rutile titanium dioxide, under biaxial strain of -3% in the (001) plane, other dimensions fixed by PET-OMat-S+D3(BJ) (machine-learned potential) → strain-induced change in total energy 29.21 meV atom⁻¹, average in-plane stress (σ_xx + σ_yy)/2 (tensile > 0) -16.30 GPa
WSSe [P-3m1], +1.5% shear strain between [1-100] and [11-20] by PBE+D3(BJ) → strain-induced change in total energy 1.188 meV atom⁻¹, σ_shear 1.366 GPa
ordered InP0.5As0.5 [P-4m2, no. 115], uniaxially strained by +4.5% along [001] by r²SCAN → strain-induced change in total energy 9.850 meV atom⁻¹, uniaxial stress (tension positive) 2.775 GPa
high quartz (silica), uniaxially strained by +0.5% along [0001] by PBE+D3 → strain-induced change in total energy 0.107 meV atom⁻¹, uniaxial stress (tension positive) 0.499 GPa
ErPt5 [P6/mmm, no. 191], uniaxially strained by -1.6% along [11-20] by MACE-MPA-0 (machine-learned potential) → strain-induced change in total energy 2.889 meV atom⁻¹, uniaxial stress (tension positive) -3.234 GPa
Hf2ZrTiO8 [P-42m, no. 111], uniaxially strained by +1.6% along [100] by MACE-MPA-0+D3(BJ) (machine-learned potential) → strain-induced change in total energy 2.654 meV atom⁻¹, uniaxial stress (tension positive) 4.682 GPa
MgZnSn4O10 [Amm2, no. 38], -2% isotropic strain within the (001) plane by r²SCAN → strain-induced change in total energy 9.779 meV atom⁻¹, average in-plane stress (σ_xx + σ_yy)/2 (tensile > 0) -5.882 GPa
rock-salt sodium hydride, under biaxial strain of +2% in the (001) plane, other dimensions fixed by PET-OMat-S (machine-learned potential) → strain-induced change in total energy 2.077 meV atom⁻¹, average in-plane stress (σ_xx + σ_yy)/2 (tensile > 0) 1.080 GPa
TaNbO5 [P21/m, no. 11], [010], [100] shear strain component = +3.38% by SevenNet-l3i5 (machine-learned potential) → strain-induced change in total energy 2.585 meV atom⁻¹, σ_shear 1.702 GPa
Hf2CN [P4/mmm], -1.6% biaxial strain in the (001) plane by PET-MAD-S 1.6 (machine-learned potential) → strain-induced change in total energy 11.78 meV atom⁻¹, average in-plane stress (σ_xx + σ_yy)/2 (tensile > 0) -10.35 GPa
RuVO4 [Cmmm, no. 65], +1.5% isotropic strain within the (001) plane by PET-OMAD-S (machine-learned potential) → strain-induced change in total energy 6.531 meV atom⁻¹, average in-plane stress (σ_xx + σ_yy)/2 (tensile > 0) 6.802 GPa
Chevrel-phase BaMo6S8, -0.8% isotropic strain within the (0001) plane by GGA-PBEsol → strain-induced change in total energy 1.089 meV atom⁻¹, average in-plane stress (σ_xx + σ_yy)/2 (tensile > 0) -1.105 GPa
In2Ga2As3Sb [R3m, no. 160], uniaxially strained by -0.75% along [0001] by GGA-PBEsol → strain-induced change in total energy 0.575 meV atom⁻¹, uniaxial stress (tension positive) -0.788 GPa
WMoS2Se2 [P3m1], -1.2% biaxial strain in the (0001) plane by PBE+D3(BJ) → strain-induced change in total energy 4.418 meV atom⁻¹, average in-plane stress (σ_xx + σ_yy)/2 (tensile > 0) -3.183 GPa
TaW3GeSi7 [Cm, no. 8], uniaxially strained by +4.5% along [010] by GGA-PBE → strain-induced change in total energy 22.33 meV atom⁻¹, uniaxial stress (tension positive) 11.65 GPa
Cu2MnGaSe4 [I-4], +1% uniaxial strain along [001] by MACE-MPA-0 (machine-learned potential) → strain-induced change in total energy 0.217 meV atom⁻¹, uniaxial stress (tension positive) 0.307 GPa